DFT results

orthorhombic Al5NiRh6 (space group Cmmm), germanium substitutional on aluminum (site 1 of 3), substitution level 1/15 | r²SCAN | DOS near EF (about ±0.4 eV): 0.346 states/eV per atom | spin polarization around the Fermi energy: -40.47 % | total magnetic moment per cell: 4.173 μ_B | largest atomic spin magnetic moment: 1.000 μ_B
trigonal Cu3NiSr2Si2 (space group P3m1), (11-20) face, 10.2 Å slab | WC | DOS near EF (about ±0.2 eV): 0.496 states/eV per atom